{"formula": "α-cristobalite SiO₂(101) with 4.9 single Si-OH groups per nm²", "case": "reaction O-H* + SiMe3Cl + MeNH2 → O-SiMe3* + MeNH2·HCl (first ligand exchange), lateral cell area of 1.63 nm²", "xc": "RPBE//r2SCAN+rVV10", "remark": "r2SCAN+rVV10 missed its lab check on barriers", "transition-state energy relative to the adsorbed state [eV]": 1.04, "apparent activation energy (TS relative to the separated reactants) [eV]": 0.87, "energy barrier of the reverse surface reaction, from adsorbed products [eV]": 1.50, "ΔE‡_overall, largest rise from any state to a subsequent one, desorption step included [eV]": 1.04}
{"formula": "amorphous InGaZnO₄ bearing 6.9 OH per nm², with adsorbed TaCl₅", "case": "coverage 0.86 per nm², reacted: split into TaCl4 (on In and O) and Cl (on Ga), 1 Ta-Cl bond opened", "xc": "r2SCAN+rVV10", "remark": "not checked against measurements; one small patch, and a learned potential made the glass; the surface is metastable, as it has a lower form; other products may be lower", "reactive adsorption energy relative to the gas-phase molecule (negative = exothermic) [eV]": -3.42}
{"formula": "bare Mo(110)", "case": "reaction Ru(tmm)(CO)3 → Ru(tmm)(CO)2* + CO* (Ru(tmm)(CO)3 = tricarbonyl(trimethylenemethane)ruthenium) at a full inhibitor layer of aniline (bound by aniline → C6H6N* + ½ H2; 2.6 per nm²), less one molecule per cell,, 1.54 nm² cell", "xc": "optB88-vdW//r2SCAN+rVV10", "remark": "not checked against measurements", "ΔE_r for forming the adsorbed products from the non-interacting reactants [eV]": -3.36}
{"formula": "Ru(0001)-p(2×2)-O (θ = 1/4, hcp sites)", "case": "O atom (bonded to S, and to Ru of the surface) of intact adsorbed MeSO3H, surface concentration Γ = 0.99 nm⁻²", "xc": "PBEsol ΔSCF on r2SCAN+rVV10 geometries", "remark": "not checked against measurements; at best metastable, as a reacted form is lower", "core-level O 1s binding-energy shift (relative to O bonded to S in gaseous MeSO3H, after adding the adsorbate-free surface's work function) [eV]": -1.14}
{"formula": "monoclinic HfO2", "sg": "P21/c", "case": "interstitial Au, charge 0, spin 1/2, about C1 symmetry, nucleus: O with 3 Hf at 2.03 to 2.16 Å, 2.71 Å from the atom with the most spin", "xc": "HSE06 hybrid DFT", "remark": "this charge is never the stable one", "atomic p spin population ρ_p (PAW sphere) [electrons]": 0.040}
{"formula": "Si", "case": "Ni_Si, charge -1, spin 1/2, about Cs symmetry, nucleus: Si with 4 Si at 2.35 to 2.40 Å, 3.64 Å from the atom with the most spin, mean of 4 alike", "xc": "HSE06 hybrid DFT", "remark": "not the lowest state that a search found; the ground state is unsure; the isotropic part lacks core polarization", "²⁹Si HFC A_xx (principal value of smallest magnitude) [MHz]": -16.9, "intermediate-magnitude principal value of the ²⁹Si hyperfine tensor [MHz]": -17.3, "largest-magnitude principal value of the ²⁹Si hyperfine tensor [MHz]": -23.6}